DFT results

r2SCAN meta-GGA run on Cu_Al at the metastable Σ5 (310)[001] STGB in θ-CuAl2, one antisite atom per 0.91 nm² (remark: not checked against measurements) finished: segregation energy at the most stable site, relative to a substitutional site in bulk CuAl2 (negative = favorable segregation) = -0.75 eV